When Si-terminated ZrSi₂(021) with one Zr atom 1.1 Å below the surface replaced by In (axes c < a < b, In relaxes off the site) is calculated with rev-vdW-DF2, the height h of In above the top atoms of the bare surface is 0.29 Å, the off-site displacement of In is 1.40 Å, the r(In–nearest Si) is 2.63 Å, the Bader charge on In is 0.43 e and the Δr_max (host atoms) is 0.25 Å.
When In in place of one Ta atom 3.3 Å below the N-terminated ε-TaN(10-11) surface is calculated with rev-vdW-DF2, the height h of In above the top atoms of the bare surface is -3.30 Å, the off-site displacement of In is 0.02 Å, the r(In–nearest N) is 2.19 Å, the r(In–nearest Ta) is 2.92 Å, the Bader charge on In is 0.84 e and the Δr_max (host atoms) is 0.20 Å.